the Σ31 (7-32)[11-2] symmetric tilt grain boundary in rock-salt TiN / PBEsol + Landauer transport (remark: the same calculation in r2SCAN missed its lab check on pure metals' clean boundaries) / Sharvin-corrected specific resistance 1.63 fΩ m² / ⟨R⟩, average electron reflection probability 66.9 % / G/A (Landauer) 0.4114 ×10¹⁵ S/m²
the Σ97 (940)[001] symmetric tilt grain boundary in fcc Al / r2SCAN + Landauer transport (remark: this method missed its lab check) / Sharvin-corrected specific resistance 0.415 fΩ m² / ⟨R⟩, average electron reflection probability 37.0 % / G/A (Landauer) 0.8924 ×10¹⁵ S/m²